Task: estimate the r²SCAN result for the (111) face of BaSn2O3 (#15) (top layer Sn, then Ba).
Answer: surface energy 0.30 J/m2

Q: What does r²SCAN give for the (01-12) face of Sc4Ir2Cu (#166) (top layer a half-occupied layer of Cu, then 2 Sc)?
A: The surface energy is 1.36 J/m2.